DFT results

Calculations on the (110) surface of beta-brass (CuZn) [Pm-3m] (6.2 Å film) with PBEsol (remark: doubtful) yield a density of states within about 0.2 eV of the Fermi level of 0.380 states/eV per atom.